DFT results

| crystal | symmetry | case | theory | remark | result |
|---|---|---|---|---|---|
| La2CoMnO6 | P21/c | (010) surface, 5.4 Å film | HSE06 | - | valence band maximum below the vacuum level 6.41 eV |
| AlB2-type niobium diboride | - | Cu$_{\mathrm{Nb}}$ center, substituted fraction x = 1/8 | SevenNet-l3i5 (machine-learned potential) | doubtful | ΔE$_{sub}$ 3.69 eV |
| orthorhombic MgZnS$_{2}$ | Pmc2$_{1}$ | - | PET-OMAD-S+D3(BJ) (machine-learned potential) | - | average volume per atom 20.3 A^3/atom |
| MgCd2Hg2S5 | I-4m2 | Al substituting for Mg, 1 in 5 | N12 | doubtful: it includes the strain energy of another functional's geometry | ΔE$_{sub}$ 0.95 eV |
| monoclinic Ga$_{3}$Al$_{2}$PAs$_{4}$ | Cm | Sb$_{\mathrm{As}}$ center (next to 1 Al and 3 Ga), substituted fraction x = 1/12 | HSE06 | - | computed maximum gap around the Fermi energy 1.774 eV; computed E$_{gap}$ (HOMO-LUMO) 1.774 eV |
| rhombohedral HgGeF$_{6}$ | R$\bar{3}$ | In$_{\mathrm{Hg}}$ center, substituted fraction x = 1/4 | r2SCAN | doubtful | M$_{tot}$ per cell 0.399 μB; largest local spin magnetic moment μ$_{spin}$ 0.035 μB |
| trigonal TaW$_{3}$Se$_{5}$Te$_{3}$ | P3m1 | As$_{\mathrm{Se}}$ center (site 1 of 5), substituted fraction x = 1/15 | rVV10 | - | DOS near E$_{F}$ (about ±0.4 eV) 0.391 states/eV per atom |
| rhombohedral BaCu$_{2}$In | R$\bar{3}$m | (11$\bar{2}$0) face, 9.0 Å thick film | PBEsol | - | γ$_{surf}$ 0.86 J m⁻² |